First-principles data

compound & symmetry & case & theory & result & measured \\
\hline
cubic Ba2NbSnO6 & Fm-3m & - & MACE-MPA-0 (machine-learned potential) & elastic Debye temperature θD 440.7 K & - \\
monoclinic NaAgAlF6 & C2 & - & HSE06 & wavenumber of the lowest-lying optical phonon at the Brillouin zone centre (negative if imaginary) 42.88 cm⁻¹ & - \\
rhombohedral Pb3CdSTe3 & R3m & - & LDA & Voigt–Reuss–Hill shear modulus 23.64 GPa; VRH Young's modulus 62.09 GPa; second-order elastic constant C11 88.19 GPa; second-order elastic constant C12 38.46 GPa; second-order elastic constant C13 42.82 GPa & - \\
rhombohedral ordered Sc0.6Al0.4N & R-3m & - & HSE06 & cell volume per atom 10 Å³ per atom & - \\
tetragonal B2NAs & P-4m2 & +1.6% axial strain in the [001] direction & GFN1-xTB (tight binding) & cell volume per atom 10 Å³ per atom & - \\
rhombohedral ZrSe2 & R-3m & - & evGW0@PBEsol & theoretical band gap 1.2 eV & ZrSe2 (P-3m1): optical gap 1.2 eV (nominal composition, actually Se-deficient, optical measurements) \\
LaAuSn & P63mc & - & TASK & density of states N(E) averaged over approximately EF ± 0.2 eV 0.174 states/eV per atom & - \\
Sr2GeO4 & Fddd & - & AK13 & mean clamped-ion dielectric constant 2.833; polarization-averaged long-wavelength refractive index 1.683 & - \\
monoclinic PbBe2ZnSe4 & Pm & - & HSE06 & mean Be-site bond distance (CN = 4) 2.278 Å & - \\
tetragonal WNiCu2 & P4mm & - & PBEsol & density of states N(E) averaged over approximately EF ± 0.2 eV 0.615 states/eV per atom; average Fermi velocity 4.206 10⁵ m/s; Voigt–Reuss–Hill shear modulus 88.75 GPa; VRH Young's modulus 234.2 GPa; second-order elastic constant C11 376.7 GPa; second-order elastic constant C12 122.9 GPa & - \\
rhombohedral NiGeO3 & R-3 & - & rigid-ion Morse (force field) & bulk modulus B 200 GPa & - \\
YCoGe & P4/nmm & - & PET-OMat-S (machine-learned potential) & maximum zone-centre phonon frequency ω_max of the modelled cell 247.3 cm⁻¹ & - \\